{"formula": "tetragonal BaMgCu", "sg": "P4/nmm", "xc": "HSEsol", "average DOS within approximately ±0.2 eV of the Fermi level [states/eV per atom]": 0.771}
{"formula": "AlB2-type ScB2", "case": "uniaxial [0001] strain of +3%", "xc": "r²SCAN", "average DOS within approximately ±0.2 eV of the Fermi level [states/eV per atom]": 0.301, "average v_F [10⁵ m/s]": 6.202, "energy relative to the unstrained structure [meV atom⁻¹]": 10.53, "tension-positive uniaxial stress [GPa]": 10.85}
{"formula": "tetragonal TiPdAu", "sg": "I4mm", "case": "biaxially strained by -1% in the (110) plane", "xc": "r²SCAN", "average DOS within approximately ±0.2 eV of the Fermi level [states/eV per atom]": 0.456, "average v_F [10⁵ m/s]": 4.101, "energy relative to the unstrained structure [meV atom⁻¹]": 3.775, "average of the two in-plane principal stresses (tension taken as positive) [GPa]": -3.937}
{"formula": "tetragonal HfTiMoPd", "sg": "P4mm", "xc": "vdW-DF3-opt2", "average DOS within approximately ±0.2 eV of the Fermi level [states/eV per atom]": 0.653, "average v_F [10⁵ m/s]": 3.645}